Calculated properties

Formula	Space group	Theory	Stiffness coefficient c$_{11}$ [GPa]	Stiffness coefficient c$_{12}$ [GPa]	Stiffness coefficient c$_{13}$ [GPa]	Stiffness coefficient c$_{22}$ [GPa]	Stiffness coefficient c$_{23}$ [GPa]	Stiffness coefficient c$_{33}$ [GPa]
monoclinic CaAg$_2$GeF$_8$	P2/m	r²SCAN	27.1	26.9	25.1	103	32.9	60.8